Simulation summary

Tl2CdSnS4 in Pmma was studied in HSE06, where its calculated band gap equals 0.5 eV.
Within HSE06, LaPaO4 in I41/amd is found to have a calculated band gap of 4.6 eV.
Within an optimally tuned hybrid, tetragonal CaSO<sub>4</sub> in I4<sub>1</sub>/amd is found to have a calculated band gap of 10.4 eV.
orthorhombic Lu<sub>2</sub>CI<sub>2</sub> in Ibam was studied in HSE06, where its calculated band gap equals 2.1 eV.
AlN in P42/mnm was studied in HSE06, where its calculated band gap equals 5.2 eV. When AlN (P63mc) is measured, the band gap is 6.1 eV (direct).
monoclinic K<sub>3</sub>BP<sub>2</sub> in C2/c was studied in HSE06, where its calculated band gap equals 2.4 eV.
Within HSE06, monoclinic NaAuS<sub>2</sub> in C2/m is found to have a calculated band gap of 1.2 eV.
XeO2F2 in Fmm2 was studied in HSE06, where its calculated band gap equals 4.7 eV.